DFT results

Crystal & Case & Functional & Remark & Result \\
\hline
Zr-site Ti in TiN(111)/o-phase Hf₀.₅Zr₀.₅O₂/TiN(111) & distance 2.8 Å to the electrode's outermost atomic plane, interface 1, bonds to 6 O, 6.3×10¹³ cm⁻² & LAK & one site in one model; includes another atom's leaving its site & Bader charge transfer from defect to electrode, in electrons gained by the electrode -0.02; Bader effective charge of the Ti atom (negative = electrons gained) 1.85 e \\
F on O's site in a stack of amorphous HfO2 between TiN(001) electrodes with 5.2 more O per nm² & 1.9 Å from the electrode's outer plane at interface 1, at a site bonded to 1 Hf + 1 Ti, 8.6×10¹³ per cm² & HSE06 hybrid DFT & one site in one model & Bader charge transfer from defect to electrode, in electrons gained by the electrode 0.28; Bader effective charge of the F atom (negative = electrons gained) -0.77 e \\